DFT results

HSE06 run on IrY2Si2(010) slab [C2/m], 4.2-Å-thick slab (remark: doubtful: it includes the strain energy of another functional's geometry) finished: surface energy per unit area = 1.75 J/m^2
r2SCAN run on Ti2Ru4PtAl3 [R3m], (11-20) surface, 4.3 Å film finished: surface energy per unit area = 2.48 J/m^2
SevenNet-0 (machine-learned potential) run on Ni5Pd(10-10) slab [P-62m], 3.8-Å-thick slab finished: surface energy per unit area = 2.27 J/m^2
HISS run on SnHgK2Se4(001) slab [I-42m], 10.4-Å-thick slab (remark: doubtful: it includes the strain energy of another functional's geometry) finished: surface energy per unit area = 0.65 J/m^2
r2SCAN run on Zn2HgS3(11-20) slab [P3m1], 7.8-Å-thick slab finished: surface energy per unit area = 0.36 J/m^2
PBEsol run on In4PAsSb2(11-20) slab [P3m1], 4.4-Å-thick slab finished: surface energy per unit area = 0.37 J/m^2
HSE06 run on Sc5Sb4S(100) slab [I4/mmm], 8.1-Å-thick slab (remark: doubtful: it includes the strain energy of another functional's geometry) finished: surface energy per unit area = 1.03 J/m^2
OFR2 run on IrRh2Al3 [P4/mmm], (101) surface, 11.3 Å film (remark: doubtful: it includes the strain energy of another functional's geometry) finished: surface energy per unit area = 2.53 J/m^2